Computed values

Q: What does r²SCAN+rVV10 give for C4H2N3S2 (P-1)?
A: The effective hole mass along a direction tilted 7° from the normal to the b–c plane is 1.8 m0, the hole mass 13° off the (010) normal is 4.7 m0 and the mh* (13° from c) is 9.2 m0.

Task: estimate the r²SCAN result for Ba4O3F2 (No. 12).
Answer: hole effective mass along the b axis 2.5 m0 and hole effective mass along a 8.8 m0

Q: What does r²SCAN+U give for Li5Ni3Mn2O10 (No. 2)?
A: The mh* (10° from b) is 3.4 m0, the m*h (6° off [10−1]) is 7.5 m0 and the effective hole mass along a direction tilted 23° from the normal to the b–c plane is 8.8 m0.

Q: What does r²SCAN give for Li4Sc3PuSe8 (No. 166)?
A: The hole effective mass in the ab plane is 1.4 m0 and the c-axis hole effective mass is 22 m0.

Task: estimate the r²SCAN result for LaAgZnF6 (No. 102).
Answer: hole effective mass in the ab plane 3.8 m0

Task: estimate the r²SCAN+rVV10 result for Cs2USe2Br2 (No. 139).
Answer: hole effective mass in the ab plane 10 m0 and c-axis hole effective mass 27 m0

Q: What does r²SCAN+U give for Zn2Fe3VO8 (No. 12)?
A: The hole effective mass along a is 1.7 m0 and the hole effective mass along the b axis is 4.9 m0.

Task: estimate the r²SCAN+rVV10 result for PbIn2F4 (I4/mmm).
Answer: hole effective mass in the ab plane 2.7 m0 and c-axis hole effective mass 0.84 m0

Q: What does r²SCAN+rVV10 give for Sr6AsN2I3 (No. 12)?
A: The hole mass 7° off the a-axis is 4.5 m0, the hole effective mass along the b axis is 4.8 m0 and the hole effective mass at 7° from the normal to the ab plane is 27 m0.

Task: estimate the r²SCAN+rVV10 result for (H3O)ReO4 (No. 2).
Answer: m*h (13° off [1−11]) 4.1 m0, m*h (8° off [11−1]) 6.0 m0 and m*h (13° off [1−1−1]) 17 m0

Q: What does r²SCAN+U give for Mg14CoMnO16 (No. 47)?
A: The hole effective mass along a is 1.1 m0 and the c-axis hole effective mass is 4.2 m0.

Task: estimate the r²SCAN+U result for Cr2Si2O7 (No. 12).
Answer: hole effective mass along the b axis 4.0 m0, m*h (12° off [10−1]) 5.1 m0 and m*h (5° off [101]) 10 m0

Task: estimate the r²SCAN+U result for CrVO3 (No. 148).
Answer: hole effective mass in the ab plane 14 m0

Q: What does r²SCAN+rVV10 give for LiBaBiCl6 (P312)?
A: The hole effective mass in the ab plane is 12 m0 and the c-axis hole effective mass is 4.4 m0.

Task: estimate the r²SCAN+rVV10 result for KTbHgBr6 (No. 163).
Answer: hole effective mass in the ab plane 5.3 m0 and c-axis hole effective mass 38 m0

Task: estimate the r²SCAN+rVV10 result for CH3Cl3Sn (No. 62).
Answer: hole effective mass along a 0.84 m0, c-axis hole effective mass 12 m0 and hole effective mass along the b axis 16 m0

Task: estimate the r²SCAN+rVV10 result for K3AgS2 (R-3c).
Answer: hole effective mass in the ab plane 19 m0 and c-axis hole effective mass 3.8 m0

Task: estimate the r²SCAN result for Cs4UO2(CO3)3 (C2/c).
Answer: hole effective mass along the b axis 24 m0

Q: What does r²SCAN+rVV10 give for Rb2VPoSe2 (No. 12)?
A: The hole effective mass along the b axis is 2.8 m0 and the c-axis hole effective mass is 8.1 m0.

Q: What does r²SCAN+U give for K2UBr2Cl4 (No. 12)?
A: The effective hole mass along a direction tilted 18° from the normal to the b–c plane is 18 m0 and the hole effective mass along the b axis is 19 m0.

Task: estimate the r²SCAN result for SrCuScS3 (Cmcm).
Answer: hole effective mass along a 0.42 m0, c-axis hole effective mass 1.2 m0 and hole effective mass along the b axis 2.4 m0

Q: What does r²SCAN+rVV10 give for Sn4GeTe5 (I4)?
A: The hole effective mass in the ab plane is 0.088 m0 and the c-axis hole effective mass is 0.19 m0.

Q: What does r²SCAN give for Al5C3N (No. 194)?
A: The hole effective mass in the ab plane is 1.4 m0 and the c-axis hole effective mass is 5.1 m0.

Q: What does r²SCAN give for Ba2Zn2O2TeSe (P3m1)?
A: The hole effective mass in the ab plane is 0.49 m0.

Q: What does r²SCAN+rVV10 give for C7H10BrNO4S (No. 2)?
A: The hole mass 5° off the a-axis is 2.5 m0, the hole mass 8° off the (010) normal is 12 m0 and the mh* (8° from c) is 28 m0.

Task: estimate the r²SCAN+rVV10 result for Rb2ZnU3S8 (No. 160).
Answer: hole effective mass in the ab plane 27 m0

Task: estimate the r²SCAN result for LuCuB5O10 (Ibam).
Answer: hole effective mass along the b axis 4.1 m0, hole effective mass along a 13 m0 and c-axis hole effective mass 16 m0

Task: estimate the r²SCAN result for AuSbF6 (P-1).
Answer: mh* (4° from c) 3.2 m0, m*h (19° off [1−10]) 12 m0 and m*h (19° off [11−1]) 22 m0

Task: estimate the r²SCAN result for NZP-type KZr2(AsO4)3.
Answer: hole effective mass in the ab plane 1.9 m0 and c-axis hole effective mass 6.7 m0

Task: estimate the r²SCAN result for Tl2CaP4O12 (No. 82).
Answer: hole effective mass in the ab plane 2.0 m0 and c-axis hole effective mass 4.8 m0

Task: estimate the r²SCAN+rVV10 result for FrCl3 (Pnma).
Answer: c-axis hole effective mass 1.4 m0, hole effective mass along a 2.4 m0 and hole effective mass along the b axis 16 m0

Q: What does r²SCAN give for Tb3CuSnS7 (No. 173)?
A: The hole effective mass in the ab plane is 1.0 m0 and the c-axis hole effective mass is 2.7 m0.